Calculated properties

a learned potential predicts that AuBa6InN2 [Cm] (pair: Au In) has a lowest two-atom swap energy from a machine-learned potential (MLIP-relaxed cells, no DFT relaxation) of -0.10 eV and a lowest alternative site-ordering energy with the crystal as zero, by MLIP on cells optimised with the MLIP and not DFT (smallest cells, or any cell when clearly below zero) of -10 meV/atom.
a learned potential predicts that AlGeNa4 [P4/nmm] (pair: Al Ge) has a lowest two-atom swap energy from a machine-learned potential (MLIP-relaxed cells, no DFT relaxation) of 1.47 eV and a lowest alternative site-ordering energy with the crystal as zero, by MLIP on cells optimised with the MLIP and not DFT (smallest cells, or any cell when clearly below zero) of 93 meV/atom.
a learned potential gives AlSbO4 [I41md] (pair: Al Sb) a lowest two-atom swap energy from a machine-learned potential (MLIP-relaxed cells, no DFT relaxation) of 0.75 eV and a lowest alternative site-ordering energy with the crystal as zero, by MLIP on cells optimised with the MLIP and not DFT (smallest cells, or any cell when clearly below zero) of -8 meV/atom.
a learned potential gives LuN6ScW2 [Pc] (pair: Lu Sc) a lowest two-atom swap energy from a machine-learned potential (MLIP-relaxed cells, no DFT relaxation) of 0.08 eV and a lowest alternative site-ordering energy with the crystal as zero, by MLIP on cells optimised with the MLIP and not DFT (smallest cells, or any cell when clearly below zero) of -6 meV/atom.
a learned potential gives AuBaSi [P-6m2] (pair: Au Si) a lowest two-atom swap energy from a machine-learned potential (MLIP-relaxed cells, no DFT relaxation) of -0.19 eV and a lowest alternative site-ordering energy with the crystal as zero, by MLIP on cells optimised with the MLIP and not DFT (smallest cells, or any cell when clearly below zero) of -18 meV/atom.
a learned potential predicts that LaIr2Al [R-3m] (pair: Al Ir) has a lowest two-atom swap energy from a machine-learned potential (MLIP-relaxed cells, no DFT relaxation) of 1.08 eV and a lowest alternative site-ordering energy with the crystal as zero, by MLIP on cells optimised with the MLIP and not DFT (smallest cells, or any cell when clearly below zero) of 68 meV/atom.